Simulation summary

Formula, Symmetry, System, Method, Remark, Result
Ir7Pt, Fm-3m, "neutral Ir vacancy (next to 12 Ir), 32-atom cell", MS-B86bl, -, DOS within ~0.4 eV of EF 1.083 states/eV per atom
CaAu3Sn3, P21/m, "(010) surface plane, 4.7 Å thick", HSE06 hybrid DFT, -, work function 3.22 eV
Ru3Co3Ni2Al4, P2/m, "(100) surface plane, 12.1 Å thick", HISS, -, DOS within ~0.2 eV of EF 0.210 states/eV per atom; electron spin polarization in an energy window around EF 8.51 %; maximum atom-resolved spin moment 1.803 μ_B
Ag3PTe4, Pmn21, -, r2SCAN meta-GGA, -, E_form 0.00 eV atom⁻¹
stillwellite-type lead borophosphate, -, "neutral Li interstitial, calculated in a cell of 24 atoms", mTASK, -, calculated largest gap near EF 3.582 eV; calculated electronic gap between occupied and empty levels 2.052 eV
FrRhF6, R-3, "Cl at the F position, 1 of 18 replaced", HSE06 hybrid DFT, "doubtful: the cells may differ in a second way, such as a distortion that only some of them made, so their differences needn't come from the stated change", calculated largest gap near EF 2.134 eV; calculated electronic gap between occupied and empty levels 1.677 eV
Ge3Bi2S6, Cm, -, HSEsol, -, DOS within ~0.4 eV of EF 0.146 states/eV per atom
CuBSe2, Pna21, "Cl substituting for Se (site 1 of 2), 1 in 16", MACE-MPA-0+D3(BJ) (machine-learned potential), -, substitutional energy 0.19 eV
HfPdAgAl, F-43m, "(110) surface plane, 11.4 Å thick", optB86b-vdW, -, work function 4.34 eV
In5P3S3, Pmm2, -, DFT-LDA, -, me* 0.11 m0
MgAl2Se4, I-4, "neutral Mg vacancy, calculated in a cell of 35 atoms", PBEsol+D3(BJ), -, net spin magnetic moment per cell 2 μ_B; maximum atom-resolved spin moment 0.222 μ_B
Y3GaSe2, Immm, -, MACE-MPA-0 (machine-learned potential), -, minimum optical phonon frequency ω_min at the Γ point (imaginary modes negative) 84.42 cm-1
Pb3ZnSSe3, Amm2, -, DFT (PBEsol), -, bulk modulus 41 GPa
Sc2CuC2, C2/m, -, DFT (PBEsol), -, E_form -0.17 eV atom⁻¹
Y3BiO6, R-3, "As substituting for Bi (site 2 of 2), 1 in 4", r2SCAN+rVV10, -, calculated largest gap near EF 3.290 eV; calculated electronic gap between occupied and empty levels 3.290 eV
NiAs-type aluminum monophosphide, -, "Te at the P position, 1 of 18 replaced", mBEEF, -, DOS within ~0.4 eV of EF 0.065 states/eV per atom